Crystal; Symmetry; Case; Method; Remark; Result
CoAs2O6 (11-20) surface; #162; 7.2 Å slab; HISS; not the ground state; total magnetic moment per atom 0.33 μ_B/atom
Pd6AuIn8; R-3; (11-20) surface, 7.8 Å film; r2SCAN meta-GGA; -; "⟨dNN⟩ 2.682 Å; extent of the slab's atomic coordinates along the surface normal 6.612 Å; shortest interatomic contact 2.607 Å"
tetragonal YC2; I4/mmm; Hf substituting for Y, 1 in 8; r2SCAN meta-GGA; -; "lattice parameter along the a axis 3.632 Å; c lattice constant 6.137 Å; average distance from the dopant site to its 10 nearest neighbors 2.512 Å; relative variation of the volume per atom -3.118 %"
FeNi7; P-6m2; Ag substituting for Ni (site 1 of 4), 14.3% Ag; DFT-LDA; -; "near-Fermi-level density of states (DOS, window half-width ≈ 0.4 eV) 1.406 states/eV per atom; DOS spin polarization near EF -59.22 %; total spin moment per cell 6.091 Bohr magnetons; maximum site-projected spin moment 2.369 Bohr magnetons"
CoPt2Al; P4/mmm; neutral Al-on-Pt antisite, 32-atom cell; DFT (PBEsol); -; "near-Fermi-level density of states (DOS, window half-width ≈ 0.4 eV) 1.016 states/eV per atom; DOS spin polarization near EF -58.32 %; total spin moment per cell 11.97 Bohr magnetons; maximum site-projected spin moment 1.345 Bohr magnetons"
LaIrRhSnP; P4/nmm; -; DFT (PBEsol); -; atomic volume 18.4 Å3/atom
Ba2PdZn3Ga4; P-4m2; neutral Pd-on-Zn antisite (4-fold site), 30-atom cell, from the pure elements; HSE06 hybrid DFT; doubtful: it includes the strain energy of another functional's geometry; E_f -1.11 eV
YPt2Sn; -; thin (10-10)-oriented layer, thickness ≈ 12 Å, Ni substituted for the outermost Pt; DFT (PBEsol); -; "⟨dNN⟩ 2.634 Å; separation of the outermost nuclei along the surface normal 9.728 Å; nearest-neighbour separation between a substitutional atom and the host film 2.505 Å"
Ba4N2HBr; R-3m; (11-20) surface, 4.0 Å film; HISS; -; theoretical band gap Eg 1.84 eV
Hf2TiVO8; #44; -; HSEsol; -; total magnetic moment per atom 0.08 μ_B/atom
BaCa3Se4; #123; neutral calcium vacancy (site 2 of 2), calculated in a cell of 32 atoms; DFT (PBEsol); doubtful; "total spin moment per cell 0.362 Bohr magnetons; maximum site-projected spin moment 0.043 Bohr magnetons"
Hf2Ir (001) surface; #139; 15.6 Å slab; r2SCAN meta-GGA; -; γ_surf 2.21 J/m^2
Sc6RuTeSe; #174; -; r2SCAN meta-GGA; -; heat of formation -0.87 eV atom⁻¹
MnCo6P4; #187; nickel on the cobalt site (11-fold site), 8.33% Ni doping; DFT (PBEsol); -; "near-Fermi-level density of states (DOS, window half-width ≈ 0.4 eV) 0.592 states/eV per atom; DOS spin polarization near EF -29.40 %; total spin moment per cell 8.031 Bohr magnetons; maximum site-projected spin moment 3.502 Bohr magnetons"
Ca2Pd; #157; nickel on the palladium site (site 2 of 2), substituted fraction x = 1/9; r2SCAN meta-GGA; -; near-Fermi-level density of states (DOS, window half-width ≈ 0.4 eV) 0.471 states/eV per atom
CdSnS2; #186; -; PET-MAD-S 1.6 (machine-learned potential); -; atomic volume 26.5 Å3/atom
AgCd2AlS4 (100) surface; #121; 8.6 Å slab; HSE06 hybrid DFT; -; electron affinity 4.56 eV
Ce2O2S; P-3m1; (11-20) surface, 3.9 Å film; DFT (PBEsol); -; workfunction 2.17 eV
Pt5Se8Te2; #164; neutral selenium-on-platinum antisite defect (site 2 of 3), calculated in a cell of 45 atoms; rVV10; -; near-Fermi-level density of states (DOS, window half-width ≈ 0.4 eV) 0.333 states/eV per atom
Ge2Si13C; #8; neutral silicon vacancy (site 10 of 13), calculated in a cell of 32 atoms; DFT (PBEsol); doubtful: a label or description may not fit the structure that was computed; near-Fermi-level density of states (DOS, window half-width ≈ 0.4 eV) 0.174 states/eV per atom
Nb5Si3; Fmmm; Li substituting for Si (site 2 of 3), 1 in 12; r²SCAN+rVV10; doubtful; substitution energy 2.73 eV
TiMnIrGe; #216; neutral titanium vacancy, calculated in a cell of 32 atoms; r2SCAN meta-GGA; -; "mean outward NN displacement Δr around the defect -0.038 Å; maximum atomic displacement in the host lattice 0.116 Å"
Sc2IrNi2Pt; #12; -; DFT-LDA; -; heat of formation -0.79 eV atom⁻¹
Hf2Pd2Au (110) surface; #63; 9.3 Å slab; HSE03; doubtful: it includes the strain energy of another functional's geometry; γ_surf 1.79 J/m^2
BaPdNiGa (11-20) surface; #160; 6.4 Å slab; DFT (PBEsol); -; theoretical band gap Eg 0.00 eV
KMnF2Cl2; #12; neutral potassium vacancy, 24 atoms per supercell, pure elements as reference; vdW-DF-C09; "not the ground state; doubtful: it includes the strain energy of another functional's geometry"; E_f 5.32 eV
C15 NbCo2; -; silicon on the cobalt site, substituted fraction x = 1/16; r²SCAN+rVV10; -; near-Fermi-level density of states (DOS, window half-width ≈ 0.4 eV) 1.317 states/eV per atom
In3GeO6; #36; neutral germanium-on-indium antisite defect (5-fold site), 40 atoms per supercell, pure elements as reference; MACE-MPA-0 (machine-learned potential); -; E_f 0.20 eV
SrMgAl4 (10-10) surface; #191; 16.1 Å slab; DFT-LDA; doubtful: it includes the strain energy of another functional's geometry; γ_surf 1.14 J/m^2
Mg2NF; I41/amd; (001) surface, 7.5 Å film; WC; -; electron affinity 2.21 eV
HfNbCr4; #216; vanadium on the chromium site, substituted fraction x = 1/16; HSE06 hybrid DFT; -; substitution energy -1.39 eV
GeSi3; Pmmn; (100) surface, 11.7 Å film, hydrogen-capped; HSE06 hybrid DFT; -; ionization potential (IP) 4.93 eV